Simulation summary

| Compound | Symmetry | System | experiment | Method | Remark | Result |
|---|---|---|---|---|---|---|
| Ca₂BiO₄ | Pbam | - | - | r²SCAN+rVV10 | - | volume per atom 14.1 Å^3/atom |
| La₂Co₂Cl | P6̄m2 | - | - | r2SCAN | - | incompressibility 53 GPa |
| monoclinic NbTe2 | C2/m | - | - | Meep, on r²SCAN | - | wire grid polariser extinction ratio (ER) at 365 nm 28.5 dB; WGP transmittance T at λ = 365 nm 65 % |
| Ta₂CuGa₃ | P6₃/mmc | - | - | r2SCAN | - | net spin moment 0.00 μB/atom |
| PbTi₂O₅ | Pmmn | - | - | r2SCAN | - | net spin moment 0.00 μB/atom |
| Cu2MnAl-type Mn₂CoAl | - | - | - | r2SCAN | - | volume per atom 12.9 Å^3/atom |
| CaLaMnTaO₆ | Pc | - | - | r2SCAN | - | formation energy -3.18 eV per atom |
| Ag₂GeTeS₂ | Imm2 | gap: HSE06, wavelength: 532, pitch: 239, height: 266 | - | an index that was given by hand | with an index that was given by hand | metalens zone efficiency at 532 nm 19.3 %; thin-film refractive index (n) at λ = 532 nm 3.00; film extinction coefficient at 532 nm 0.38 |
| scheelite-type silver pertechnetate | - | (123)-oriented surface | - | r²SCAN+rVV10 | - | surface formation energy 0.45 J/m^2 |
| cotunnite-type strontium dihydride | - | - | - | perturbation theory (r²SCAN) | - | high-frequency dielectric constant used as input to AMSET 3.8 |
| chalcopyrite-type zinc silicon diphosphide | - | - | hole mass = 0.4 m_e | HSE06 with spin-orbit coupling where it matters, averaged at 300 K, over all directions | - | average hole effective mass (HSE06) 0.47 mₑ |
| Y₃InSe₆ | R3 | - | - | strained cells' levels (r²SCAN, without spin-orbit coupling) | - | CBM deformation potential E_def 0.8 eV |